| crystal | theory | remark | migration barrier (along [11-1]) [eV] |
|---|---|---|---|
| diffusion of the Co self-interstitial along the Σ3 (112)[1-10] symmetric tilt grain boundary in fluorite CoSi2 | r2SCAN meta-GGA | not checked against measurements; a path might leave an antisite behind | 3.14 |